Na20Ag3CuGe8Se28 (space group P2) | HSEsol | volume per atom: 25.0 Å³ per atom
KBa7Sr7Gd(O2)16 (space group P1) | DFT-r2SCAN | enthalpy of formation: -2.04 eV per atom
MgZnO2 (space group Cmmm) | G₀W₀@r²SCAN | computed Eg^G₀W₀: 4.65 eV; vs experimental value: Mg0.5Zn0.5O (alloy): band gap 4.5 eV (film, metastable solid solution)
Sm2Ni2In (space group Cmmm) | DFT-r2SCAN | shear modulus G: 34 GPa | Young modulus: 90 GPa
V13S24 (space group R-3) | r²SCAN, with faces that a learned potential relaxed and DFT didn't | E_f (5 nm NP, from slabs relaxed by MLIP, not DFT): -0.986 eV per atom
Al15Ti8IrO40 (space group P1), gap: HSE06, wavelength: 589, thickness: 500 | r²SCAN with independent particles and HSE06's gap, at long wavelengths | static refractive index in the independent-particle approximation: 1.97 | IPA birefringence Δn(0) in the static limit: 0.125
RbY3S4 (space group R-3m) | r²SCAN+rVV10 | crystal density: 4.20 g/cc | cohesive energy: 5.51 eV per atom | total density of states (TDOS) at EF: 0.322 per eV per atom
Mo4ZnSnB4 (space group I-42m) | DFT-r2SCAN | volume per atom: 12.5 Å³ per atom
Mn7O8 (space group Fm-3m), (210) surface | r²SCAN+U | surface energy σ: 1.11 J/m²
Ca2Bi2O7 (space group Pnma) | DFT-r2SCAN | crystal density: 6.53 g/cc | E_hull (compound itself excluded from the hull): -23 meV atom⁻¹ | cohesive energy: 4.47 eV per atom
SnIrTe (space group P21/c) | DFT-HSE06 | computed bandgap: 0.43 eV
NbMoFeCoSi2 (space group Pmn21) | DFT-r2SCAN | crystal density: 7.67 g/cc | E_hull (compound itself excluded from the hull): 40 meV atom⁻¹ | cohesive energy: 5.60 eV per atom | total density of states (TDOS) at EF: 0.45 per eV per atom
GaSi3C3N (space group Pmm2), (010) surface | DFT-r2SCAN | surface energy σ: 2.95 J/m²
Sr4La2Bi2Mg3NiTa4O24 (space group P-1) | DFT-r2SCAN | volume per atom: 12.6 Å³ per atom
Cu2Cd3Zn4GeS10 (space group Pmm2) | r²SCAN+rVV10 | magnetic moment per atom: 0.00 μB/atom
ordered Co3Ga0.5Al0.5B3 (space group Cmcm) | DFT-r2SCAN | volume per atom: 9.0 Å³ per atom